DFT (PBEsol) run on Fe2AsPTe2 in P-1 finished: transverse speed of sound in a polycrystal = 3.700 km/s, elastic Debye temperature = 474.8 K
r2SCAN meta-GGA run on Ag1 Au6 Li1 in Cmmm, No. 65 finished: lattice constant a = 5.722 Å, lattice constant b = 8.262 Å, lattice constant c = 5.752 Å, density = 15.84 g/cm³, mean distance to the nearest neighbour = 2.845 Å, shortest distance from Ag to its first shell of neighbours = 2.861 Å
PET-OMAD-S (machine-learned potential) run on ordered Rb2Te0.5Se0.5 in P4/mmm, No. 123 (remark: without LO-TO splitting) finished: top optical phonon = 96 cm-1
rVV10 run on XeF2 in I4/mmm, at 4 GPa finished: lowest optical phonon at the zone centre (negative if imaginary) = 171.4 cm⁻¹
PET-OMAD-S (machine-learned potential) run on Cd1 Mg1 S3 Zn1 in Imm2, No. 44 finished: volume = 22.1 Å³/atom
HSEsol run on Tl2MgF4 in I4/mmm finished: elastic constant C44 = -0.94 GPa
LDA (VWN)+SOC run on 1T-TaS2 in P-3m1, No. 164 finished: computed band gap = 0.00 eV
MS1 run on Ba2 Cu1 Zn1 in P4/mmm, No. 123 finished: density of states within about 0.2 eV of the Fermi level = 1.095 states/eV per atom
DFT (PBEsol) run on Al7 Cu1 La2 in P4mm, No. 99 finished: resistivity from phonons at 300 K (in the basal plane) = 30.34 μΩ cm, resistivity from phonons at 300 K (along c) = 36.49 μΩ cm, electron-phonon coupling constant λ = 0.247, electrons' mean free path at 300 K = 9.730 nm
PBEsol+DMFT run on C1 N2 Nb1 Ta2 in Cm, No. 8 finished: largest lasting moment of a d shell in the paramagnet = 0.028 μB, largest instantaneous moment of a d shell = 1.604 μB, mass enhancement of the quasiparticles = 1.032
DFT-LDA run on MgLuAlO4 in Imma finished: computed smallest direct gap = 3.090 eV
DD-PBE0 run on Al5P2AsN2 in I-4m2, at 1.5 GPa finished: computed smallest direct gap = 2.559 eV